| crystal | space group | case | theory | remark | result |
|---|---|---|---|---|---|
| a-TiO2 (4.1 OH/nm²) | - | reaction O-H* + HfCpCl3 → O-HfCl3* + CpH (HfCpCl3 = trichloro(cyclopentadienyl)hafnium), cell footprint 1.46 nm² | r²SCAN+rVV10 | one patch of a glass that a learned potential made | d_TS(H–C) of the bond formed in the reaction 1.32 angstrom; d_TS(Hf–O) of the bond formed in the reaction 2.06 angstrom; d_TS(O–H) of the bond cleaved in the reaction 1.32 angstrom; lower limit of the transition-state imaginary frequency 958 cm⁻¹ |
| interstitial hydrogen in low-density amorphous InGaZnO4 (5.53 g/cm³) | - | 168-atom cell, configuration 8, Fermi energy at the conduction band edge, ½H2 reference | HSE06 (relaxed in HSE06) | a learned potential made the glass; the activation energy is too high, to judge by measurements | E_form,min + E_mig (long-range), charge +1 0.58 eV |
| Si | - | Fe_Si center, net spin moment: 4 μB for charge 0, 5 μB for charge -1 | DFT-HSE06 | the spin is unsure | (-/0) defect level above the top of the valence band 0.39 eV; (-/0) defect level below the bottom of the conduction band 0.75 eV |
| c-In2O3 | - | Mg_In center, charge +1, spin 1, on the In site with 6 O at a mean 2.19 Å, about C1 symmetry, nucleus: In with 5 O at 2.08 to 2.20 Å, 2.53 Å from the atom with the most spin | DD-PBE0 on HSE06 geometries | a lower, rearranged state exists; the isotropic part lacks core polarization | Fermi contact hyperfine parameter a of ¹¹⁵In -129 MHz; anisotropic ¹¹⁵In hyperfine interaction constant b (A∥ = a + 2b) 1.33 MHz |
| the reaction WO3* → WO2* + O* on W(110) | - | - | harmonic transition-state theory on r²SCAN+rVV10//rev-vdW-DF2 | the same calculation in rev-vdW-DF2 missed its lab check on barriers | log10 k_fwd (s⁻¹) at 200 °C 8.1; log10 k_fwd (s⁻¹) at 300 °C 8.8; log10 k_fwd (s⁻¹) at 400 °C 9.3; common logarithm of the rate constant of the back reaction in s⁻¹ per site, at 300 °C and unit coverages -0.7; log10 of the reaction probability per incident gas molecule at 300 °C 0.0 |
| near-interface As dangling-bond trap with Al, Ga and In back bonds (one of each) for Al2O3 on As-terminated In0.5Ga0.5As(001) | - | 1.0 Å into the In0.5Ga0.5As from interface 2, the lower As-terminated (001) face of In0.5Ga0.5As against Al2O3, total charge +1, reaction: As-H → bare As + H in a nearby bond | DFT-r2SCAN | one path at one site in one model; the bonds that change differ from those named; an end point may not be fully relaxed; the products have a lower arrangement; not checked against measurements | energy of the final state relative to the neutral passivated site alone and a hole at the valence edge of In0.5Ga0.5As 0.95 eV |
| loss of one F atom from adsorbed AlH3F to the surface, forming AlH3* and F*, on Al-terminated Al3Ti(110) | - | - | rev-vdW-DF2 | this method puts whole depositions too far uphill | reaction energy E_rxn, non-interacting separate adsorbates 0.27 eV |
| amorphous indium-zinc oxide (1:2 In:Zn) | - | O atom (bonded to 3 In and 1 Zn; 3.44 Å from the defect) at interstitial H (charge +1; as a hydroxyl; nearest metals Zn at 2.4 Å, Zn at 2.6 Å, Zn at 2.6 Å, In at 2.7 Å and Zn at 2.8 Å) | LAK on r²SCAN geometries | such values missed their lab check; a learned potential made the glass | C_Q (e²qQ/h) of ¹⁷O 2.17 MHz |
| N on O's site in amorphous Ga2O3 | - | at an O site originally bonded to Ga at 1.86 Å, Ga at 1.89 Å, Ga at 1.96 Å | HSE06 (relaxed in HSE06) | a learned potential made the glass; not checked against measurements, and a related check on crystals missed; one site in one model | (0/+) defect level below the bottom of the conduction band 1.97 eV; (-/0) defect level below the bottom of the conduction band 1.62 eV; (-/+) defect level above the top of the valence band 1.81 eV; (0/+) defect level above the top of the valence band 1.64 eV; (-/0) defect level above the top of the valence band 1.99 eV |
| pseudomorphic Ru monolayer on Cu(111) | - | - | DFT-PBEsol | the added element's arrangement is assumed | d-band center of surface-layer Ru relative to the Fermi level -1.57 eV |
| phosphosilicate glass (PSG) with P:Si = 1:8 (Si32P4O74 model) | - | reaction Si-O + HF → Si-F + H-O of one molecule with one Si-O bond, lowest value found among bonds of this type | PBE0-D3(BJ) on r²SCAN+rVV10 geometries | barely checked against measurements; the glass is a bond-switching model; probably about 0.2 eV too low, to judge by coupled cluster on molecules; the molecule may have easier ways to react | E_TS (vs. free gas + empty glass) 0.56 eV |
| WOF4 + BH3 → WH(BH2O)F4 (addition, gas phase) | - | - | transition-state theory with Eckart tunneling on r²SCAN-D4//ωB97X-D3(BJ) | not checked against measurements; overstated, as the saddle lies below the reactants; may be far slower at low pressure | base-10 logarithm of the limiting high-pressure rate constant k_∞ in cm³ molecule⁻¹ s⁻¹ at 100 °C -12.0; base-10 logarithm of the limiting high-pressure rate constant k_∞ in cm³ molecule⁻¹ s⁻¹ at 200 °C -12.2; base-10 logarithm of the limiting high-pressure rate constant k_∞ in cm³ molecule⁻¹ s⁻¹ at 300 °C -12.3; base-10 logarithm of the limiting high-pressure rate constant k_∞ in cm³ molecule⁻¹ s⁻¹ at 400 °C -12.4 |
| NH* → H* + N* dissociation on Si-terminated RhSi(011) (MnP type, axes b < a < c) | - | - | harmonic transition-state theory on optB88-vdW//rev-vdW-DF2 | the same calculation in rev-vdW-DF2 missed its lab check on barriers | log10 k_fwd (s⁻¹) at 200 °C -3.3; log10 k_fwd (s⁻¹) at 300 °C -0.4; log10 k_fwd (s⁻¹) at 400 °C 1.6; common logarithm of the rate constant of the back reaction in s⁻¹ per site, at 300 °C and unit coverages 3.4 |
| EtNH2 adsorbed on bare Ir(111) | - | 0.98 intact molecules per nm² | r²SCAN+rVV10 | - | shortest bond from adsorbate N to surface Ir 2.14 angstrom; largest change in carbon-nitrogen bond length on adsorption 0.018 angstrom |
| gaseous V(NH2)2⁺ | - | triplet, cation of: diamidovanadium | ωB97X-D3(BJ) | - | central atom–ligand distance d(V–N) 1.797 angstrom; θ(N–V–N) 108 ° |
| cubic BAs | F-43m, #216 | Mo_B center, q = -1 | DFT-r2SCAN | - | Mo off-site displacement Δr 0.00 angstrom |